Calculated properties

With HSE06 on r2SCAN geometries, we obtain for an O atom (bonded to 1 In, 2 Ga and 1 Zn; 2.49 Å from the defect) at an O vacancy holding one H (charge -1; as H on metal; the missing O was bonded to 2 Ga and 1 Zn; nearest metals In at 2.0 Å, In at 2.1 Å, In at 2.4 Å, Ga at 2.8 Å and Ga at 3.5 Å) in amorphous InGaZnO<sub>4</sub> (remark: such values missed their lab check; a learned potential made the glass; it may ionize in a larger cell; metals trap two of the electrons, and in HSE06 such forms are almost never as stable as charge +1) an electric quadrupole coupling constant C_Q of the O-17 nucleus of 1.66 MHz.